Simulation summary

crystal	space group	case	method	remark	result
H diffusion along the Σ5 (210)[001] symmetric tilt grain boundary in fcc Ag	-	-	DFT-PBEsol	the same calculation in r2SCAN missed its lab check	interstitial H Em ∥ [001] 0.15 eV; interstitial H Em ∥ [12̄0] 0.18 eV
β-Ga2O3	C2/m	C on O's site next to Fe on Ga's site, in its lowest form at each charge	DFT (r2SCAN)	the pair may not be bound; not checked against measurements	transition level ε(0/1−) measured from the VBM 2.26 eV; pressure coefficient of ε(0/-1) − EV 1 meV/GPa; pressure dependence of the (0/-1) level depth below EC, d(EC − ET)/dP 44 meV/GPa
Pb₂ZrTiO₆ (PZT 50/50)	No. 160	Co interstitial defect	DD-RSH-CAM	-	minimum Co–O interatomic distance in charge state +6 1.80 Å; minimum Co–O interatomic distance in charge state +5 1.80 Å; minimum Co–O interatomic distance in charge state +3 1.83 Å; minimum Co–O interatomic distance in charge state +2 2.01 Å; minimum Co–O interatomic distance in charge state -1 2.12 Å
SiHCl₂ adsorption on CoSi(100) terminated by both Co and Si, bearing 1.9 preadsorbed ethylcyclopentadienyl ligands per nm²	-	slab cell with a surface area of 1.56 nm²	r²SCAN+rVV10//rev-vdW-DF2	the same calculation in rev-vdW-DF2 missed its lab check on clean surfaces; the slab's lower magnetic state isn't used	E_f [HCl(g)/SiH₄(g)/H₂(g) reference] -3.18 eV
amorphous Ga-Zn mixed oxide with a molar Ga-to-Zn ratio of 2:1	-	Ga atom (neighbours O at 1.83, 1.86, 1.87 and 1.88 Å; nearest metal Zn at 3.02 Å; 4.62 Å from the defect) at an O vacancy (charge +1; the missing O was bonded to 2 Ga and 1 Zn; nearest metals Ga at 1.9 Å, Zn at 2.5 Å, Zn at 2.9 Å, Ga at 3.2 Å and Ga at 3.5 Å)	HSE06 on r²SCAN geometries	not checked against measurements; a learned potential made the glass; this method's Ga and In couplings were 30 to 70% too small in two measured radicals; the isotropic part lacks core polarization; this form is never the stable one in HSE06	⁶⁹Ga isotropic HFC constant 236 MHz; principal hyperfine parameter Aii(⁶⁹Ga), smallest by absolute value 228 MHz; principal ⁶⁹Ga hyperfine coupling constant of intermediate magnitude 229 MHz; largest-magnitude principal value of the ⁶⁹Ga hyperfine tensor 251 MHz
bare monoclinic HfO2(001)	-	O atom (bonded to C, and to Hf of the surface) of intact adsorbed CO2, coverage 0.95 per nm²	HSE06 ΔSCF on r²SCAN+rVV10 geometries	its lab check passed, but had no case like this; the surface is metastable, as it has a lower form	O 1s core ionization energy (relative to the vacuum level of the surface with no adsorbate, calibrated using one experimental peak) 538.06 eV; O 1s relative binding energy (substrate line set to zero) 2.02 eV
amorphous In-Zn mixed oxide with a molar In-to-Zn ratio of 1:5	-	Zn atom (bonded to 4 O; 2.89 Å from the defect) at interstitial H (charge +1; as a hydroxyl; nearest metals In at 2.5 Å, Zn at 2.5 Å, Zn at 2.6 Å, Zn at 2.8 Å and Zn at 2.8 Å)	DFT (r2SCAN)	such values missed their lab check; a learned potential made the glass; includes a lasting rearrangement of the glass	⁶⁷Zn quadrupole coupling constant (C_Q) 11.9 MHz; quadrupolar asymmetry 0.41
interstitial selenium atom inside an isolated WSe₂ monolayer (2H polytype) with both in-plane lattice constants expanded by 4%	-	-	rev-vdW-DF2	the same atoms are lower as another defect; not checked against measurements	binding energy of the free neutral atom to the sheet (positive if bound) -0.94 eV